| Compound | Symmetry | System | Method | Remark | Result |
|---|---|---|---|---|---|
| AlN | - | V<sub>N</sub>-B<sub>Al</sub> associate, in its lowest form at each charge | HSE | not checked against measurements | relaxation volume in charge state -1 with the Fermi level at the valence band maximum -2.9 Å3; Ω<sub>rel</sub> for q = -1 with E<sub>F</sub> at the conduction-band minimum -9.9 Å3; dΔE_f/dε for (001) in-plane biaxial strain (positive in tension), q = -1, ε<sub>F</sub> = 0 at the VBM -93 meV/%; dE_f/dε for uniaxial stress ∥ [100] (ε > 0 in tension, q = -1, E<sub>F</sub> = E<sub>VBM</sub>, min. over orientations) -58 meV/%; upper limit over orientations of the formation energy vs. tensile strain slope, uniaxial stress along [100], charge -1, Fermi energy at the valence band edge -18 meV/% |
| GaInO<sub>4</sub>Zn | P2/m | F<sub>i</sub>-W<sub>In</sub> associate, with its cations ordered, in its lowest form at each charge | HSE | not checked against measurements | relaxation volume in charge state +1 with the Fermi level at the valence band maximum 8.0 Å3; Ω<sub>rel</sub> for q = +1 with E<sub>F</sub> at the conduction-band minimum 11.7 Å3 |
| hexagonal close-packed Ti | - | V<sub>Ti</sub>-Ru<sub>Ti</sub> associate, in the lowest form on its migration path | r²SCAN | a rival form or path lies close; the same calculation in PBEsol missed its lab check | V<sub>rel</sub> -13.1 Å3 |
| cassiterite (O<sub>2</sub>Sn) | - | Y<sub>Sn</sub> center, in its lowest form at each charge | HSE | not checked against measurements | defect relaxation volume for q = 0 10.8 Å3 |
| Si | - | O<sub>i</sub>-H<sub>i</sub> associate, in its lowest form at each charge | DD-r2SCAN | - | relaxation volume in charge state +1 with the Fermi level at the valence band maximum 16.9 Å3; Ω<sub>rel</sub> for q = +1 with E<sub>F</sub> at the conduction-band minimum 14.1 Å3; biaxial strain coefficient of the defect formation energy ((001) plane, tensile positive), lowest value over all orientations, charge state +1, Fermi energy at the valence-band edge -135 meV/%; upper bound over defect orientations of the formation energy change per unit tensile biaxial strain in the (001) plane, charge +1, Fermi level at VBM -125 meV/%; dE_f/dε for uniaxial stress ∥ [110] (ε > 0 in tension, q = +1, E<sub>F</sub> = E<sub>VBM</sub>, min. over orientations) -105 meV/%; upper limit over orientations of the formation energy vs. tensile strain slope, uniaxial stress along [110], charge +1, Fermi energy at the valence band edge -12 meV/% |
| OZn | - | K<sub>i</sub> center, in the lowest form on its migration path | GGA-PBEsol | a rival form or path lies close; not checked against measurements | relaxation volume in charge state +1 with the Fermi level at the valence band maximum 20.4 Å3; Ω<sub>rel</sub> for q = +1 with E<sub>F</sub> at the conduction-band minimum 22.0 Å3 |
| Au | Fm-3m | Al on Au's site next to a vacancy of Au, in the lowest form on its migration path | r²SCAN | a rival form or path lies close; the same calculation in PBEsol missed its lab check | V<sub>rel</sub> -10.7 Å3 |
| MgO | - | F<sub>i</sub> center, in the lowest form on its migration path | HSE | not checked against measurements | relaxation volume in charge state +1 with the Fermi level at the valence band maximum 15.1 Å3; Ω<sub>rel</sub> for q = +1 with E<sub>F</sub> at the conduction-band minimum 25.5 Å3 |
| beta-Ga2O3 | C2/m | Ca on Ga's site, in its lowest form at each charge | HSEsol | not checked against measurements | relaxation volume in charge state -1 with the Fermi level at the valence band maximum 12.2 Å3; Ω<sub>rel</sub> for q = -1 with E<sub>F</sub> at the conduction-band minimum 5.1 Å3; dΔE_f/dε for (001) in-plane biaxial strain (positive in tension), q = -1, ε<sub>F</sub> = 0 at the VBM -222 meV/%; slope of defect formation energy vs. tensile strain, uniaxial stress along [100], charge -1, Fermi level at the valence band edge -48 meV/% |
| zircon-type O<sub>4</sub>SiZr | - | H<sub>i</sub> center, in its lowest form at each charge | DD-r2SCAN | not checked against measurements | relaxation volume in charge state -1 with the Fermi level at the valence band maximum 2.7 Å3; Ω<sub>rel</sub> for q = -1 with E<sub>F</sub> at the conduction-band minimum -1.6 Å3; dΔE_f/dε for (001) in-plane biaxial strain (positive in tension), q = -1, ε<sub>F</sub> = 0 at the VBM 27 meV/%; dE_f/dε for uniaxial stress ∥ [100] (ε > 0 in tension, q = -1, E<sub>F</sub> = E<sub>VBM</sub>, min. over orientations) -10 meV/%; upper limit over orientations of the formation energy vs. tensile strain slope, uniaxial stress along [100], charge -1, Fermi energy at the valence band edge 36 meV/% |
| alpha-Al<sub>2</sub>O<sub>3</sub> | - | Nb<sub>Al</sub> center, in its lowest form at each charge | HSE | not checked against measurements | relaxation volume in charge state +2 with the Fermi level at the valence band maximum 9.5 Å3; Ω<sub>rel</sub> for q = +2 with E<sub>F</sub> at the conduction-band minimum 25.9 Å3; dΔE_f/dε for (001) in-plane biaxial strain (positive in tension), q = +2, ε<sub>F</sub> = 0 at the VBM -78 meV/%; slope of defect formation energy vs. tensile strain, uniaxial stress along [100], charge +2, Fermi level at the valence band edge -27 meV/% |
| Al<sub>3</sub>Nb | I4/mmm | V<sub>Al</sub> center, the 2b Al site, D022 structure | r²SCAN | - | relaxation volume in a 256-site supercell -2.2 Å3; d<sub>min</sub>(vacancy–Nb) 2.76 Å |